DFT results

Crystal & Space group & Case & Method & Remark & Result & experiment \\
\hline
AlN & F-43m & (110) surface, 13.9 Å film & r2SCAN+rVV10 & - & calculated E_gap 3.2 eV & bulk AlN (zincblende, F-43m): band gap = 5.34 eV \\
Sn2PtSSe5 & #8 & 2D slab, number of layers: 2 & LDA & doubtful & IP 6.1 eV & - \\
Ni2GaAs(100) surface & #31 & film thickness 6.9 Å & PBEsol & - & density of states within about 0.2 eV of the Fermi energy 0.509 states/eV per atom & - \\
ordered Ta0.5Nb0.5P & #44 & arsenic substitutional on phosphorus, 12.5% As doping & PBE & - & density of states within about 0.4 eV of the Fermi energy 0.244 states/eV per atom & - \\